Computed values

| crystal | system | theory | remark | water coverage [H2O per nm²] |
|---|---|---|---|---|
| (011) surface of antipolar orthorhombic (Pbca) ZrO2 | long axis a, with water at a chemical potential of -1.5 eV from a free molecule's energy at 0 K, lowest termination found | r2SCAN+rVV10 | not checked against measurements | 4.1 |
| monoclinic Hf₀.₅Zr₀.₅O₂ (P21/c) (1̄11) surface | with water at a chemical potential of -1.5 eV from a free molecule's energy at 0 K, lowest termination found | r2SCAN+rVV10 | not checked against measurements | 2.3 |
| (100) surface of non-polar orthorhombic (Pbcn) HfO2 | with water at a chemical potential of -1.0 eV from a free molecule's energy at 0 K, lowest termination found | r2SCAN+rVV10 | not checked against measurements | 6.7 |